At the r2SCAN+rVV10 level, a single Mo adatom on Si(111), with one F on each top Si atom (remark: the adatom is metastable, as it's lower once it enters or rearranges the surface; functionals disagree on its spin; an idealized termination) shows a nearest-neighbour distance to Si at the preferred adsorption site of 2.31 Å, an adatom height at the lowest-energy site, relative to the outermost atom of the clean surface of -1.17 Å and a magnitude of the adatom's Hirshfeld magnetic moment (spin only) at the lowest-energy site of 1.52 μ_B.

At the r2SCAN+rVV10 level, an adsorbed Mo monomer on clean NiSi(010) (Miller indices referred to the Pnma cell with shortest edge b) (remark: the thin slab distorts; the surface is metastable, as it has a lower form) shows a shortest distance to an Si atom at the transition state of the lowest-barrier hop of 2.38 Å, an adatom height at the transition state of the easiest hop, relative to the clean surface's outermost atom of 1.52 Å, a QTAIM (Bader) charge at the saddle point of the lowest-barrier hop of 0.29 e and a Hirshfeld spin moment (absolute value) of the diffusing adatom at the top of the lowest hopping barrier of 3.14 μ_B.